According to LDA, AgCuNi₄ (P1̄) has a D(E) averaged from about 0.4 eV below to about 0.4 eV above E_F of 1.501 states/eV per atom, a spin polarization near the Fermi level of -45.67 % and a largest atomic spin magnetic moment of 0.444 μB.